{"formula": "Pt5GaP", "sg": "P4/mmm", "case": "Pb substituting for Ga, 1 in 4", "xc": "r2SCAN meta-GGA", "unit-cell edge length a [angstrom]": 3.929, "c-axis length [angstrom]": 6.985, "doped-site bond distance d_avg, averaged over the 12 nearest neighbours [angstrom]": 2.886, "ΔV_atom/V_atom [%]": 2.240}
{"formula": "Nb2Mo3S7Se3", "case": "neutral missing S atom (v_S) (site 6 of 7) in a sheet, 30-atom cell", "xc": "HSE06 hybrid DFT", "calculated largest gap near EF [eV]": 0.790, "calculated HOMO-LUMO gap [eV]": 0.193}
{"formula": "Hf5NbFe4", "sg": "P4/mmm", "case": "(110) surface, 4.4 Å film", "xc": "HSE06 hybrid DFT", "calculated band gap [eV]": 0.00}
{"formula": "orthorhombic RhNi5In3Sn3", "sg": "Pmm2", "xc": "r²SCAN+rVV10", "density of states N(E) averaged over approximately EF ± 0.4 eV [states/eV per atom]": 0.465}
{"formula": "Nb8Ni", "sg": "I4/mmm", "xc": "PET-OMat-S (machine-learned potential)", "shear modulus (VRH average) [GPa]": 38.50, "E_Hill [GPa]": 107.8, "second-order elastic constant C11 [GPa]": 253.9, "second-order elastic constant C12 [GPa]": 134.7, "second-order elastic constant C13 [GPa]": 145.1, "second-order elastic constant C33 [GPa]": 252.8}
{"formula": "rhombohedral YSc2Pd4In", "sg": "R-3m", "case": "La substitutional on Y (La_Y), 1 in 4", "xc": "r2SCAN meta-GGA", "energy of substitution [eV]": 0.68}
{"formula": "ScVO3", "sg": "R-3", "case": "(10-11) surface, 8.5 Å film", "xc": "HSE06 hybrid DFT", "ionization energy [eV]": 4.48}
{"formula": "tetragonal Sc2Rh5AlB2", "sg": "P4/mbm", "case": "neutral missing Rh atom (v_Rh) (4-fold site), 40-atom cell", "xc": "HSE06 hybrid DFT", "calculated HOMO-LUMO gap [eV]": 0.000}
{"formula": "orthorhombic ZrPd7As2", "sg": "Fmmm", "case": "Au substitutional on Pd (Au_Pd) (12-fold site), 1 in 21", "xc": "DFT-LDA", "density of states N(E) averaged over approximately EF ± 0.4 eV [states/eV per atom]": 0.468}
{"formula": "Zr4NiSn", "sg": "P4/mcc", "case": "neutral Ni vacancy, 24-atom cell, from the pure elements", "xc": "r2SCAN meta-GGA", "defect formation energy [eV]": 2.03}
{"formula": "orthorhombic Ti4Co3Ni", "sg": "Amm2", "xc": "HSE06 hybrid DFT", "remark": "doubtful: it includes the strain energy of another functional's geometry", "energy of mixing ΔE_mix (reference states: TiCo and TiNi, both in space group Cmcm) [meV/atom]": 34.25}
{"formula": "hexagonal ordered CaMg1.5Zn0.5", "sg": "P6_3/mmc", "case": "neutral Mg antisite on the Zn site (Mg_Zn), 36-atom cell, from the pure elements", "xc": "HSE06 hybrid DFT", "remark": "doubtful: it includes the strain energy of another functional's geometry", "defect formation energy [eV]": 0.32}
{"formula": "NbSi2", "sg": "P3112", "case": "neutral Nb vacancy, 27-atom cell", "xc": "DFT (PBEsol)", "density of states N(E) averaged over approximately EF ± 0.4 eV [states/eV per atom]": 0.325}
{"formula": "monoclinic K2Ti2O5(010)", "sg": "C2/m", "case": "7.5 Å film", "xc": "DFT (PBEsol)", "calculated band gap [eV]": 3.59}
{"formula": "orthorhombic CuZn2Al(100)", "sg": "Pmmn", "case": "6.4 Å film", "xc": "r²SCAN+rVV10", "density of states N(E) averaged over approximately EF ± 0.2 eV [states/eV per atom]": 0.274}
{"formula": "NiCu2Al4", "sg": "I4/mmm", "case": "neutral Ni-on-Al antisite, 28-atom cell", "xc": "HSE06 hybrid DFT", "density of states N(E) averaged over approximately EF ± 0.4 eV [states/eV per atom]": 0.249}
{"formula": "NbRh2Al", "case": "(110)-cut slab, about 8 Å thick, with Sn for the outermost Al", "xc": "DFT (PBEsol)", "vacuum work function [eV]": 4.46}
{"formula": "tetragonal ordered Rb0.8K0.2I(100)", "sg": "I4/mmm", "case": "10.2 Å film", "xc": "N12", "remark": "doubtful: it includes the strain energy of another functional's geometry", "surface energy γ [J m⁻²]": 0.12}
{"formula": "monoclinic ordered InP0.6As0.4", "sg": "C2/m", "case": "Sn substitutional on P (Sn_P) (site 2 of 2), 1 in 9", "xc": "r²SCAN-L", "density of states N(E) averaged over approximately EF ± 0.4 eV [states/eV per atom]": 0.455}
{"formula": "rhombohedral FrKI2(11-20)", "sg": "R-3m", "case": "13.0 Å film", "xc": "HSE06 hybrid DFT", "electron affinity [eV]": 1.64}
{"formula": "monoclinic Al2O3(010)", "sg": "C2/c", "case": "11.5 Å film", "measured": "Al2O3 (amorphous): electron affinity 3 eV", "xc": "sX-LDA", "electron affinity [eV]": 3.52}
{"formula": "hexagonal V4ZnC2S(11-20)", "sg": "P-6m2", "case": "6.0 Å film", "xc": "DFT (PBEsol)", "vacuum work function [eV]": 4.06}
{"formula": "tetragonal ZnGa5O8", "sg": "I-4m2", "case": "neutral missing Ga atom (v_Ga) (6-fold site), 28-atom cell", "xc": "PBEsol+U", "density of states N(E) averaged over approximately EF ± 0.4 eV [states/eV per atom]": 0.338}
{"formula": "cubic RhCo3", "sg": "Pm-3m", "case": "Au substitutional on Rh (Au_Rh), 1 in 8", "xc": "DFT-LDA", "remark": "doubtful", "cell spin magnetic moment [μB]": 41.61}